InGaZnO4 in the amorphous phase, In atom (bonded to 5 O at 2.11 to 2.28 Å), no defects, quench #8 / LAK on r2SCAN geometries (remark: such values missed their lab check, which had only other elements; a learned potential made the glass) / C_Q (e²qQ/h) of ¹¹⁵In: 230 MHz
bare (-111) surface of monoclinic HfO2, F atom (bonded to Mo; F-Mo 1.84 Å) of intact adsorbed MoF6, adsorption density 0.76 nm⁻² / r2SCAN on r2SCAN+rVV10 geometries (remark: at best metastable, as a reacted form is lower) / Bader charge on F in the ground state: -0.52 e
antipolar Pbca-ZrO2 with 3.12% of the host cations replaced by barium and 1.56% of the oxygen sites left vacant to compensate, +1% biaxial strain relative to the polar phase's (001) plane, lowest-energy orientation for this phase, one Zr31BaO63 SQS cell / HSE06 on r2SCAN+rVV10 geometries (remark: not checked against measurements) / energy relative to the polar orthorhombic Pca2_1 film: -12.3 meV per formula unit
4H-SiC, H_i defect, 4H polytype, charge -1, C3v symmetry, atom: the defect's H, with 4 Si and 3 C as neighbours / DFT-r2SCAN / largest eigenvalue of the on-site force-constant matrix (all other atoms held fixed): 7.93 eV/Å² / intermediate principal value of the onsite force-constant tensor Φii (all other atoms clamped): 7.62 eV/Å² / self-force constant along the softest principal axis with the rest of the lattice frozen: 7.52 eV/Å² / ΔZPE (H − D, harmonic approximation): 78 meV